First-principles data

According to DFT-r2SCAN, intermetallic DyTl (Pm-3m) (remark: 4f moments left out) has a net magnetization of 0.00 μB/atom.
According to r²SCAN+rVV10, Pd5Se2 (C2/c) has a net magnetization of 0.00 μB/atom.
According to r²SCAN+rVV10, Zn<sub>4</sub>Cd<sub>12</sub>TeSe<sub>15</sub> (R3m) has a net magnetization of 0.00 μB/atom.
According to r²SCAN+rVV10, yttrium silver tungsten oxide (YAgW<sub>2</sub>O<sub>8</sub>) (C2/m) has a net magnetization of 0.00 μB/atom.
At the HSEsol level, In<sub>8</sub>Ag<sub>8</sub>Te<sub>7</sub>Se<sub>8</sub>Cl (C2) shows a net magnetization of 0.00 μB/atom.
At the DFT-HSE06 level, wurtzite-stannite copper zinc germanium sulfide shows a net magnetization of 0.00 μB/atom.
According to DFT-r2SCAN, lutetium hafnium oxide (Lu<sub>4</sub>Hf<sub>3</sub>O<sub>12</sub>) (P-1) has a net magnetization of 0.00 μB/atom.
At the DFT-HSE06 level, calcium copper fluoride (Ca<sub>23</sub>CuF<sub>48</sub>) (Cmmm) (remark: the magnetic order is undecided) shows a net magnetization of 0.01 μB/atom.
According to r²SCANh, thallium gallium nitride (TlGa<sub>15</sub>N<sub>16</sub>) (Im-3m) has a net magnetization of 0.00 μB/atom.
At the DFT-r2SCAN level, CaAg4Al (Cmmm) shows a net magnetization of 0.00 μB/atom.
According to DFT-r2SCAN, Ca<sub>3</sub>BN<sub>3</sub> (P4/mmm) has a net magnetization of 0.00 μB/atom.
At the DFT-r2SCAN level, CrLaAsO (P4/nmm) shows a net magnetization of 0.00 μB/atom.
At the DFT-r2SCAN level, Sc3ZrGe3 (R3c) (remark: the magnetic order is undecided) shows a net magnetization of 0.06 μB/atom.
According to DFT-PBEsol, intermetallic Li<sub>9</sub>AgCd<sub>2</sub> (P-3m1) has a net magnetization of 0.00 μB/atom.
At the DFT-HSE06 level, TiDyO<sub>3</sub>Cl (C2/m) (remark: 4f moments left out) shows a net magnetization of 0.00 μB/atom.
According to DFT-r2SCAN, GdNa<sub>3</sub>I<sub>2</sub>Br<sub>4</sub> (P2<sub>1</sub>/c) (remark: the magnetic order is undecided) has a net magnetization of 0.70 μB/atom.
According to DFT-r2SCAN, BaLaPd2Sb2 (P-3m1) has a net magnetization of 0.00 μB/atom.
At the r²SCAN+rVV10 level, indium bismuth selenide (In<sub>2</sub>BiSe) (R-3m) shows a net magnetization of 0.00 μB/atom.
At the r²SCAN+rVV10 level, cadmium orthosilicate (Pnma) shows a net magnetization of 0.00 μB/atom.
At the DFT-r2SCAN level, TaMnSi (P-62m) shows a net magnetization of 0.00 μB/atom.
According to DFT-r2SCAN, tungsten arsenide (W<sub>2</sub>As<sub>3</sub>) (C2/m) has a net magnetization of 0.00 μB/atom.
At the DFT-r2SCAN level, AlSc<sub>16</sub>Ge<sub>15</sub>O<sub>56</sub> (R-3m) (remark: the magnetic order is undecided) shows a net magnetization of 0.01 μB/atom.
At the DFT-r2SCAN level, intermetallic HoNiAl (P-62m) (remark: 4f moments left out) shows a net magnetization of 0.00 μB/atom.
At the r²SCAN+rVV10 level, holmium silver sulfide (HoAgS<sub>2</sub>) (P3m1) (remark: 4f moments left out) shows a net magnetization of 0.00 μB/atom.